Calculated properties

rev-vdW-DF2 run on SiI2CH2CHCH2 adsorbed on Ni/Si-terminated NiSi(111) finished: shortest C-Si distance (adsorbate C, surface Si) = 1.92 angstrom, shortest Si-Ni distance (adsorbate Si, surface Ni) = 2.19 angstrom, shortest I-Si distance (adsorbate I, surface Si) = 2.77 angstrom, length of the longest C-C bond within the adsorbed species = 1.55 angstrom, adsorbate C–Si bond length = 1.90 angstrom, r_max(Si–I), adsorbate-internal bonds = 2.68 angstrom